Simulation summary

| Compound | Case | Theory | Result |
|---|---|---|---|
| CH$_3$CH$_2$CH$_2$C* on NiSi(010) (Ni/Si termination, cell with b < a < c) | - | rev-vdW-DF2 | minimum bond length from adsorbed-species carbon to surface silicon 1.86 Å; minimum bond length from adsorbed-species carbon to surface nickel 2.15 Å; longest C-C bond length in the adsorbate 1.54 Å |
| HCN adsorbed on Si-terminated TiSi$_2$(111) (Strukturbericht C54) | - | rev-vdW-DF2 | minimum bond length from adsorbed-species carbon to surface silicon 1.84 Å; minimum bond length from adsorbed-species carbon to surface titanium 2.20 Å; minimum bond length from adsorbed-species nitrogen to surface silicon 1.77 Å; minimum bond length from adsorbed-species nitrogen to surface titanium 2.09 Å; r(C–H) within the adsorbate 1.10 Å; r(C–N) within the adsorbate 1.38 Å |
| CH$_3$CHCH on a tetragonal MoSi$_2$(110) surface terminated by both Mo and Si atoms | - | rev-vdW-DF2 | minimum bond length from adsorbed-species carbon to surface silicon 1.89 Å; minimum bond length from adsorbed-species carbon to surface molybdenum 2.31 Å; r(C–H) within the adsorbate 1.10 Å; longest C-C bond length in the adsorbate 1.51 Å |
| CH$_2$OH adsorbed on CoSi$_2$(110) exposing both Co and Si atoms | - | rev-vdW-DF2 | minimum bond length from adsorbed-species carbon to surface silicon 1.93 Å; minimum bond length from adsorbed-species oxygen to surface silicon 1.96 Å; r(C–H) within the adsorbate 1.10 Å; r(C–O) within the adsorbate 1.49 Å; r(O–H) within the adsorbate 1.00 Å |
| CH3NC(CH2)N adsorbed on Si-terminated NiSi2(111) | - | rev-vdW-DF2 | minimum bond length from adsorbed-species carbon to surface silicon 2.08 Å; minimum bond length from adsorbed-species nitrogen to surface silicon 1.74 Å; minimum bond length from adsorbed-species nitrogen to surface nickel 2.12 Å; C–C bond distance in the adsorbate 1.48 Å; d$_{max}$(C-N) within the adsorbate 1.46 Å |
| CH on the Co/Si-terminated CoSi(100) surface at an initial Si adatom coverage of 13.7 nm⁻² | lateral cell area: 1.17 nm² | rev-vdW-DF2 | minimum bond length from adsorbed-species carbon to surface silicon 1.90 Å; r(C–H) within the adsorbate 1.10 Å |
| cyclo[CH2CHCHCHCH2CHCHCH] adsorbed on Si-terminated PtSi(011) (axes b < a < c) | - | rev-vdW-DF2 | minimum bond length from adsorbed-species carbon to surface silicon 1.93 Å; longest C-C bond length in the adsorbate 1.55 Å |